Computed values

bare cobalt(0001), reaction Mo(NMe2)4 → Mo(NMe2)3* + NMe2* (Mo(NMe2)4 = tetrakis(dimethylamido)molybdenum), simulation cell cross-section 0.84 nm² by r2SCAN+rVV10 (remark: crowded by its periodic images) → transition-state Bader charge of the reacting Co atom 0.24 e, transition-state Bader charge of the reacting Mo atom 1.55 e, transition-state Bader charge of the reacting N atom -1.10 e